[r2SCAN] B-Nb₂O₅, Be incorporated on the Nb sublattice (Be_Nb) (remark: this charge state isn't settled): Bader charge of the Be atom in charge state +3 = 1.77 e, Bader charge of the Be atom in charge state +2 = 1.76 e, Bader charge of the Be atom in charge state +1 = 1.77 e, Bader charge of the Be atom in charge state 0 = 1.76 e, Bader charge of the Be atom in charge state -3 = 1.77 e